Calculated properties

PhEt adsorbed on Ru(0001) (PhEt: ethylbenzene) was studied in detailed balance with unit sticking on r2SCAN+rVV10//rev-vdW-DF2 (remark: the same calculation in rev-vdW-DF2 missed its lab check on binding energies), where its desorption rate constant at 200 °C, log10(k/s⁻¹) equals -14.4, its desorption rate constant at 300 °C, log10(k/s⁻¹) equals -8.7 and its desorption rate constant at 400 °C, log10(k/s⁻¹) equals -4.8. Within detailed balance with unit sticking on rev-vdW-DF2, CH₃CHCH₂* on Rh(111) (remark: this method missed its lab check on binding energies) is found to have a desorption rate constant at 200 °C, log10(k/s⁻¹) of 4.0, a desorption rate constant at 300 °C, log10(k/s⁻¹) of 6.2 and a desorption rate constant at 400 °C, log10(k/s⁻¹) of 7.8. C₂H₄ on Al/Ni-terminated NiAl(110) was studied in detailed balance with unit sticking on optB88-vdW//rev-vdW-DF2 (remark: the same calculation in rev-vdW-DF2 missed its lab check on binding energies), where its desorption rate constant at 200 °C, log10(k/s⁻¹) equals 12.0, its desorption rate constant at 300 °C, log10(k/s⁻¹) equals 12.6 and its desorption rate constant at 400 °C, log10(k/s⁻¹) equals 13.0. Within detailed balance with unit sticking on optB88-vdW//rev-vdW-DF2, TiBr₄ on the Si-terminated C49-TiSi₂(021) surface (a < c < b) (remark: the same calculation in rev-vdW-DF2 missed its lab check on binding energies; some starts fell apart, so it may be short-lived) is found to have a desorption rate constant at 200 °C, log10(k/s⁻¹) of 10.1, a desorption rate constant at 300 °C, log10(k/s⁻¹) of 11.2 and a desorption rate constant at 400 °C, log10(k/s⁻¹) of 11.9. SiCl₃I(ads) on PtSi(011) (b < a < c setting) with outermost Si layer was studied in detailed balance with unit sticking on rev-vdW-DF2 (remark: this method missed its lab check on binding energies), where its desorption rate constant at 200 °C, log10(k/s⁻¹) equals 12.3, its desorption rate constant at 300 °C, log10(k/s⁻¹) equals 12.9 and its desorption rate constant at 400 °C, log10(k/s⁻¹) equals 13.4. Within detailed balance with unit sticking on r2SCAN+rVV10//rev-vdW-DF2, MoO2F adsorbed on Mo(111) (remark: the same calculation in rev-vdW-DF2 missed its lab check on binding energies) is found to have a desorption rate constant at 200 °C, log10(k/s⁻¹) of -57.0, a desorption rate constant at 300 °C, log10(k/s⁻¹) of -43.7 and a desorption rate constant at 400 °C, log10(k/s⁻¹) of -34.4. NH₃ on Si-terminated h-MoSi₂(101̄1) was studied in detailed balance with unit sticking on RPBE//rev-vdW-DF2 (remark: the same calculation in rev-vdW-DF2 missed its lab check on binding energies), where its desorption rate constant at 200 °C, log10(k/s⁻¹) equals 11.8, its desorption rate constant at 300 °C, log10(k/s⁻¹) equals 12.5 and its desorption rate constant at 400 °C, log10(k/s⁻¹) equals 13.0. Within detailed balance with unit sticking on optB88-vdW//rev-vdW-DF2, PH3 adsorbed on Al-terminated θ-CuAl2(001) (remark: the same calculation in rev-vdW-DF2 missed its lab check on binding energies) is found to have a desorption rate constant at 200 °C, log10(k/s⁻¹) of 10.2, a desorption rate constant at 300 °C, log10(k/s⁻¹) of 11.0 and a desorption rate constant at 400 °C, log10(k/s⁻¹) of 11.5.